formula	symmetry	system	theory	remark	result
bare Cu(111)	-	C atom (in C6H6N; bonded to H and 2 C, and to Cu of the surface) of the adsorbed product of the step aniline → NHPh* + H* (aniline dissociates at a bond to H), coverage 1.14 per nm²	r2SCAN ΔSCF on r2SCAN+rVV10 geometries	not checked against measurements; the product may have lower forms	core-level C 1s binding-energy shift (relative to C bonded to H and 2 C in gaseous aniline, 1.39 and 1.40 Å from its heavy neighbours, after adding the adsorbate-free surface's work function) -0.74 eV; initial-state part of the C 1s shift (relative to C bonded to H and 2 C in gaseous aniline, 1.39 and 1.40 Å from its heavy neighbours, after adding the adsorbate-free surface's work function) 1.71 eV; final-state (screening) part of the C 1s shift (relative to C bonded to H and 2 C in gaseous aniline, 1.39 and 1.40 Å from its heavy neighbours, after adding the adsorbate-free surface's work function) -2.45 eV
MeCpH adsorbed on Ir(111)	-	MeCpH: 1-methylcyclopentadiene	optB88-vdW//rev-vdW-DF2	the same calculation in rev-vdW-DF2 missed its lab check on binding energies	harmonic free energy of adsorption at 10 Pa (200 °C) -0.91 eV; harmonic free energy of adsorption at 10 Pa (300 °C) -0.60 eV; harmonic free energy of adsorption at 10 Pa (400 °C) -0.30 eV
Sb_Si at the CoSi2(111)/β-Si3N4(0001) coincidence interface (Si-terminated CoSi2)	-	substitutional solute on the Si sublattice at 2.3 Å from the interfacial plane, 0.49 nm² per solute, 4:1 supercell matching, rotation 0°, in-plane strain in Si3N4 of -1.2% and -1.2%	DFT (r2SCAN)	not checked against measurements; an idealized interface, with no sites tried inside the Si3N4	segregation energy from a substitutional site in bulk CoSi2 (negative if bound) 0.23 eV
gas-phase dissociation BBr3(SMe2) → BBr2(SMe2) + Br	-	-	r2SCAN-D4//ωB97X-D3(BJ)	not checked against measurements	bond dissociation energy at 0 K 3.75 eV
amorphous ternary oxide containing gallium and zinc in a mole ratio of 5 to 1	-	O atom (bonded to 3 Ga; 2.62 Å from the defect) at interstitial H (charge +1; as a hydroxyl; nearest metals Ga at 2.3 Å, Ga at 2.4 Å, Zn at 2.4 Å, Ga at 2.7 Å and Ga at 2.8 Å)	DFT (r2SCAN)	not checked against measurements; a learned potential made the glass; without the cell's charged background, about 0.2 eV higher per unit of positive charge; with the core hole its sign may differ	initial-state O 1s binding-energy shift (relative to its element's mean in the defect-free film) -0.05 eV; initial-state O 1s binding-energy shift (relative to the same atom without the defect) -0.26 eV
amorphous SiO2 with a methylated surface, used as a model of SiOCH, having 2.8 Si-CH3 and 1.4 OH per square nanometer	-	bis(acetylacetonato)dicarbonylruthenium adsorbed on a full inhibitor layer of bis(dimethylamino)dimethylsilane (bound by SiMe2(NMe2)2 + H* → SiC4H12N* + C2H7N; 0.7 per nm²), slab cell with a surface area of 1.45 nm²	transition-state theory on ωB97M-V//r2SCAN+rVV10	not checked against measurements; one patch of a glass that a learned potential made; the slab may have a lower form; with estimated vibrations	Arrhenius activation energy of molecular desorption (250 °C) 0.78 eV; log10 of the rate constant of molecular desorption in s⁻¹ (150 °C) 9.4; log10 of the rate constant of molecular desorption in s⁻¹ (250 °C) 11.2; log10 of the rate constant of molecular desorption in s⁻¹ (350 °C) 12.4
dissociation of adsorbed OH into adsorbed H and O on Al/Rh-terminated RhAl(110)	-	-	RPBE//rev-vdW-DF2	not checked against measurements	reaction energy (each species adsorbed separately) -0.31 eV
vacuum-separated ZrO2 (100) slab containing 2 cation planes and constructed from the nonpolar orthorhombic structure (space group Pbcn)	-	Miller indices referred to a 5.0 × 5.6 × 5.2 Å cell, clean surface	r2SCAN+rVV10	not checked against measurements; the Pbcn crystal isn't quite a minimum; the film left that phase as it relaxed, and what it became depends on the search; the k-mesh can miss a band edge	ionisation energy (mean of both faces) 6.93 eV; electron affinity (mean of both faces) 2.38 eV; computed band gap (counting any surface states) 4.55 eV
α-GaN	-	Si incorporated on the Ga sublattice, charge +1, C3v symmetry, local vibrational mode: the 3rd highest of 5, mainly a stretch of N-Si	DFT (r2SCAN)	may lie within the host's longitudinal optical band	share of the mode's kinetic energy (on an N 1.79 Å from the defect's Si) 0.57; share of the mode's kinetic energy (on the defect's Si) 0.17
reaction Al(acac)(CH3)* → Al(CH3)* + acac* on Ru(10-15)	-	acac: acetylacetonate	harmonic transition-state theory on RPBE//rev-vdW-DF2	the saddle is mainly another motion than the bond's breaking	log10 of the forward rate constant in s⁻¹ (200 °C) 6.6; log10 of the forward rate constant in s⁻¹ (300 °C) 8.0; log10 of the forward rate constant in s⁻¹ (400 °C) 9.0; log10 of the backward rate constant in s⁻¹ (300 °C, per site at unit coverages) 1.8
C dangling bond (three Si back bonds) near the interface of SiO2 with the polar faces of 4H-SiC	-	0.8 Å into the 4H-SiC from interface 2, the C face, (000-1), of 4H-SiC against SiO2, total charge 0, reaction: among the atoms of C• + HCl, a step that breaks Cl-H and forms Si-Cl and O-H	RPBE	one path at one site in one model; not checked against measurements	energy of the initial state relative to the neutral dangling bond alone and HCl in the gas 0.92 eV; energy of the final state relative to the neutral dangling bond alone and HCl in the gas 2.37 eV; reaction energy from separated reactants to separated products 3.47 eV
sinoite (Si2N2O)	-	C incorporated on the N sublattice, charge 0, spin 1/2, about C1 symmetry, nucleus: O with 2 Si at 1.62 to 1.63 Å, 2.82 Å from the atom with the most spin	hybrid DFT (HSE06)	-	net p spin on the atom (in its PAW sphere) 0.015 electrons
wurtzite AlN with B on 4.17% of the cation sites	-	(0001) film at +1% biaxial strain, one quasi-random Al46B2N48 cell	DFT (r2SCAN)	the same calculation in HSE06 missed its lab check	computed band gap (counting any defect levels) 4.72 eV
TiSi2	#70	Ti self-interstitial, lattice parameters ordered a < b < c	DFT (r2SCAN)	a host atom left its site as it relaxed	relaxation volume (192-site supercell) 23.2 Å³; distance from the defect atom to the nearest Si atom 2.41 Å; Bader charge of the Ti defect atom 0.92 e
monoclinic (P21/c) Hf0.5Zr0.5O2 with Al on 6.25% of the cation sites and Ta on 6.25% of the cation sites	-	clamped to the polar phase's (001) plane at +2% biaxial strain, in its own lowest orientation, one quasi-random Hf14Zr14Al2Ta2O64 cell	r2SCAN+rVV10	-	volume per cation site 34.34 Å³; mean in-plane stress (positive if tensile) 0.8 GPa
the aqueous conversion of [VO2Cl(H2O)3] (distorted octahedral, singlet) to [VOCl(OH)2] (tetrahedral, singlet)	-	balanced by liquid water	LC-ωPBE-D3(BJ)/SMD//B3LYP-D4 with no outer waters	not checked against measurements	standard Gibbs energy change at 25 °C -27.3 kJ/mol
KHgAs	P63/mmc	r2SCAN structure	DFT (r2SCAN)	without dispersion, so weakly bound layers or chains may lie too far apart; its Fermi surface is small, so slight doping could change this greatly; it has a gap, or nearly one, in some functional, so may be no metal	ballistic conductance per area (across the (0001) plane) 0.00365 ×10¹⁵ S/m²; ballistic conductance per area (across the (10-10) plane) 0.0207 ×10¹⁵ S/m²; ballistic conductance per area (across the (11-20) plane) 0.0207 ×10¹⁵ S/m²; ballistic conductance per area (across the (10-11) plane) 0.0193 ×10¹⁵ S/m²
the reaction Al(CH3)2Cl* → Al(CH3)Cl* + CH3* on Al-terminated θ-CuAl2(001)	-	-	RPBE//rev-vdW-DF2	this method puts whole depositions too far uphill	reaction energy (each species adsorbed separately) -0.21 eV
Si(OH)2-Si + F⁻ reaction in water (Si–Si cleavage, (100)-like edge of the H-capped Si10 cage)	-	3 extra explicit H2O, [etchant] = 1 M, associative pathway	ωB97M-V/C-PCM//B3LYP-D4	this method missed its lab check; the change with temperature is unreliable	log10 of the Eyring rate per bond in s⁻¹ (80 °C, 1 mol/L of etchant) 6.3
clean Si(100)-p(2×2) buckled-dimer surface after addition of 5.1 Cl atoms per nm²	-	recoil ejection of SiCl from the surface, one run with SiCl recoiling as a unit at an initial 9.406 eV along the outward normal, bound to the surface by 3 Si–Si bonds, its Si starting 1.94 Å below the uppermost atom, 1.18 nm² supercell at 0 K	r2SCAN molecular dynamics	-	gain in potential energy (at 9.77 fs) 0.94 eV; gain in potential energy (at 20.33 fs) 2.75 eV; gain in potential energy (at 34.08 fs) 4.71 eV; gain in potential energy (at 48.19 fs) 5.68 eV; gain in potential energy (at 69.14 fs) 6.35 eV; gain in potential energy (at 91.56 fs) 6.48 eV
the aqueous cleavage of the Si-Si bond of Si(OH)3-SiH3 (a cluster model of silicon) by water	-	2 further explicit waters, in pure water, associative path	PBE0-D3(BJ)/SMD//B3LYP-D4	this method missed its lab check	Gibbs energy of the reactant complex relative to the separated reactants (25 °C) 10.3 kJ/mol; Gibbs energy of the first intermediate relative to the separated reactants (adduct, 25 °C) 89.4 kJ/mol; Gibbs energy of the second intermediate relative to the separated reactants (adduct, 25 °C) 67.4 kJ/mol; Gibbs energy of the third transition state relative to the separated reactants (Si-Si breaks, 25 °C) 94.1 kJ/mol; Gibbs energy of the product complex relative to the separated reactants (25 °C) -85.0 kJ/mol
gaseous tert-butylhydrazine (tBuNHNH2)	-	N atom (bonded to H, N and C), isolated gas-phase molecule	HSE06 ΔSCF on r2SCAN+rVV10 geometries	-	core-level N 1s binding energy (from the vacuum level, calibrated to one measured line) 405.18 eV; core-level N 1s binding-energy shift (relative to N bonded to 3 H in gaseous NH3) -0.34 eV
amorphous ternary oxide containing indium and gallium in a mole ratio of 1 to 5	-	O atom (neighbours Ga at 1.87 Å (which has 5 O), Ga at 1.88 Å (4 O), Ga at 1.96 Å (4 O); 2.87 Å from the defect) at an O vacancy (charge +2; the missing O was bonded to 2 In and 2 Ga; nearest metals Ga at 2.0 Å, In at 2.4 Å, In at 3.0 Å, Ga at 3.1 Å and In at 3.3 Å)	HSE06 ΔSCF on r2SCAN geometries	not checked against measurements; a learned potential made the glass; includes a lasting rearrangement of the glass; without the cell's charged background, about 0.2 eV higher per unit of positive charge	core-level O 1s binding-energy shift (relative to its element's mean in the defect-free film) 0.31 eV
O dangling bond (backed by one Si) with added H near the interface of SiO2 on Si(001) (model 4)	-	7.4 angstroms inside the SiO2 (amorphous) from interface 1	DFT (r2SCAN)	one site in one model; a lower structure may be missing; the same calculation in HSE06 missed its lab check	binding energy (positive if bound) relative to a free H atom (Fermi level at the VBM of Si) 5.21 eV; binding energy (positive if bound) relative to a free H atom (Fermi level at mid-gap of Si) 4.84 eV; binding energy (positive if bound) relative to a free H atom (Fermi level at the CBM of Si) 4.46 eV
Cl in place of an interfacial Sc atom in the Al3Sc(111)/Ti(0001) coincidence cell	-	one solute atom per 0.87 nm², with Ti strained -1.6% and -1.6% to fit a 1:4 surface-cell match at 0° rotation	DFT (r2SCAN)	not checked against measurements; an idealized interface, with no sites tried inside the Ti; the conductor would break within itself first	free-surface segregation energy from a substitutional site in bulk Al3Sc (negative if bound) (solute on the Al3Sc fracture surface) -3.28 eV
the gas-phase dissociation GeCl2I2⁺ → GeCl2I + I⁺	-	-	ωB97M-V//ωB97X-D3(BJ)	not checked against measurements	dissociation energy at 0 K 3.06 eV
N-decorated coherent Rh(111)/Ru(0001) interface	-	most favourable solute site, one atom per 0.75 nm² of interface, 1:1 surface-cell matching, twisted by 0°, Ru lattice strained -0.6% and -0.6%	DFT (r2SCAN)	an idealized interface, with no sites tried inside the Ru	shortest N-Rh distance from the solute 1.99 Å; Bader charge of the N solute -0.92 e; Voronoi volume of the N solute 8.1 Å³
Si (Fd-3m) with Ge on 1.56% of the Si sites (7.7×10²⁰ cm⁻³)	-	periodic array of neutral dopants, at the undoped r2SCAN lattice, no spin-orbit coupling	TASK on r2SCAN geometries	the same calculation in HSE06 missed its lab check	computed change in the band gap on doping (between the host-like band edges) -0.006 eV
hydrogenated amorphous silicon carbonitride (a-SiCN:H, 21 at.% H, Si46N32C26H28 cell)	-	reaction Si-H + HF → Si-F + H2 of one molecule with one Si-H bond, at one 1.47 Å bond picked for a low transition state, with the attacked Si bonded to 1 H, 2 N and 1 C, and the leaving H to 1 Si, at the transition state	r2SCAN+rVV10	the glass is a bond-switching model; other bonds change too; the highest of 3 saddles; the H passes by way of another atom; a higher saddle may lie on the way	imaginary wavenumber with the rest of the glass held still 429 cm-1; distance from the attacked Si to the leaving H 1.65 Å; distance from the attacked Si to the molecule's F 3.31 Å; distance from the molecule's F to the transferred H 1.40 Å; distance from the leaving H to the transferred H 0.87 Å
gas-phase formation of RhCl(CO)4 and SiH3Cl from RhH(CO)4 and SiH2Cl2 via ligand exchange	-	-	transition-state theory with Eckart tunneling on r2SCAN-D4//ωB97X-D3(BJ)	not checked against measurements; part of the path wasn't followed, so the barrier may be higher	log10 of the rate constant in cm³ molecule⁻¹ s⁻¹ (100 °C, high-pressure limit) -36.9; log10 of the rate constant in cm³ molecule⁻¹ s⁻¹ (200 °C, high-pressure limit) -32.2; log10 of the rate constant in cm³ molecule⁻¹ s⁻¹ (300 °C, high-pressure limit) -29.0; log10 of the rate constant in cm³ molecule⁻¹ s⁻¹ (400 °C, high-pressure limit) -26.8
interstitial O atom in the subsurface layers of the Al/Ni-terminated NiAl(110) slab	-	areal oxygen concentration 1.4 nm⁻², lowest-energy configuration with the atom in the first 2.15 Å below the surface	BEEF-vdW on rescaled rev-vdW-DF2 geometries	the same calculation in rev-vdW-DF2 missed its lab check on pure metals	absorption energy (O taken from gaseous H2O minus H2, negative if exothermic) 1.53 eV; energy relative to O on the surface 2.29 eV
SiBr* + * → Br* + Si* on Mo(321), with * a surface site	-	-	harmonic transition-state theory on r2SCAN+rVV10//rev-vdW-DF2	the same calculation in rev-vdW-DF2 missed its lab check on barriers; the saddle is mainly another motion than the bond's breaking	log10 of the forward rate constant in s⁻¹ (200 °C) 10.0; log10 of the forward rate constant in s⁻¹ (300 °C) 10.4; log10 of the forward rate constant in s⁻¹ (400 °C) 10.7; log10 of the backward rate constant in s⁻¹ (300 °C, per site at unit coverages) -10.1